According to r2SCAN+rVV10, Sn2Si5C2Ge5 in P1, triclinic has a near-Fermi-level density of states (DOS, window half-width ≈ 0.4 eV) of 0.103 states/eV per atom.

According to DFT-PBEsol, Mn8Co3NiAl4 in P-43m, cubic (remark: doubtful) has a near-Fermi-level density of states (DOS, window half-width ≈ 0.4 eV) of 0.611 states/eV per atom, a near-EF spin polarization of 36.88 % and a maximum atom-resolved spin moment of 2.486 Bohr magnetons.

According to rMS-RPBEl, Re_Ni in NiSi2 in Fm-3m, cubic (1/8 substitution) has a near-Fermi-level density of states (DOS, window half-width ≈ 0.4 eV) of 0.271 states/eV per atom.

At the HISS+SOC level, HfZrCS in R3m shows a near-Fermi-level density of states (DOS, window half-width ≈ 0.4 eV) of 0.121 states/eV per atom.

According to DFT-HSE06, Ba3ScPb2O9 in P-3m1, trigonal has a near-Fermi-level density of states (DOS, window half-width ≈ 0.4 eV) of 0.564 states/eV per atom.

According to AM05, CaMg2Au2 in P4/mmm has a near-Fermi-level density of states (DOS, window half-width ≈ 0.4 eV) of 0.453 states/eV per atom.

At the r2SCAN+rVV10+SOC level, neutral V_Si (next to 4 Co, 2 Ge and 2 Ni) in Co2Ni2GeSi3 in Pm, monoclinic (32-site supercell) shows a near-Fermi-level density of states (DOS, window half-width ≈ 0.4 eV) of 0.407 states/eV per atom.

According to DFT-r2SCAN, neutral V_Ba in BaCrNiAs2 in I-4m2, tetragonal (25-site supercell) (remark: doubtful) has a near-Fermi-level density of states (DOS, window half-width ≈ 0.4 eV) of 0.350 states/eV per atom, a near-EF spin polarization of 72.61 %, a net magnetic moment of the simulation cell (spin only) of 8 Bohr magnetons and a maximum atom-resolved spin moment of 2.736 Bohr magnetons.